ZrVO4 (zirconium vanadium oxide) (Pmc21, no. 26), ferromagnetic order by PBE (remark: doubtful: it includes the strain energy of another functional's geometry) -> ΔEf -2.78 eV atom⁻¹